Simulation summary

formula & space group & case & functional & remark & most positive stable charge state [e] \\
\hline
wurtzite ZnO & P63mc & Cu on Zn's site next to interstitial Zn & DFT-HSE06 & Cu_Zn–Zn_i(+2) has rearranged away from the named sites; shallow levels aren't counted & 2 \\